| formula | space group | system | functional | result |
|---|---|---|---|---|
| TiTcPdAl | F-43m | - | PBEsol | ΔHf -0.7 eV per atom |
| CoAl2SO8 | Cmmm | +1.6% biaxial strain in the (001) plane, other dimensions held | r²SCAN | magnetic moment per atom 0.1 Bohr magnetons per atom |
| Ni3Ga | I4/mmm | - | AM05 | mean magnitude of the group velocity on the Fermi surface 1.833 10⁵ m/s |
| In2Al4AsPSb4 | Cm | +3.38% shear strain between [001] and [010] | r²SCAN | energy relative to the unstrained structure 3.370 meV/atom; tangential stress 1.106 GPa |